Simulation summary

With r2SCAN, we obtain for the recoil ejection of Br from the surface of hydroxylated monoclinic HfO2(-111), with 2.3 terminal OH and 2.3 bridging OH per nm², then modified (OH replaced by Br: 0.8 per nm²) (kick along the outward normal to the Br atom, which has 3 Br-Hf bonds to the surface and is outermost, 1.31 nm² cell at 0 K) (remark: on a coarse k-mesh that may miss the band edges) a calculated energy gap of the slab prior to the recoil event of 4.52 eV.